1. La4H11F (Cm): LDA (remark: doubtful: it includes the strain energy of another functional's geometry) energy relative to the composition-weighted average of LaF3 and LaH3 in their P63/mmc forms 7.921 meV atom⁻¹
2. La4H3F9 (Cm): HSE06 (remark: doubtful: the cell and its end members may not have kept one structure) energy relative to the composition-weighted average of LaF3 and LaH3 in their P63/mmc forms 32.04 meV atom⁻¹